First-principles data

Q: What does HSE06 ΔSCF on r2SCAN+rVV10 geometries give for a surface Hf atom (bonded to 6 O, and to F of the adsorbate; 3.3 Å below the adsorbate-free surface's top heavy atom; one of 2 alike) beside intact adsorbed TaF5 on amorphous HfO2 with a surface OH density of 6.7 nm⁻² (adsorbed at a surface density of 0.84 × 10¹⁴ per cm²) (remark: its lab check passed, but had no case like this; one small patch, and a learned potential made the glass; less sure for a transition metal in a compound)?
A: The Hf 4f7/2 core-level shift with respect to the substrate line is 0.28 eV.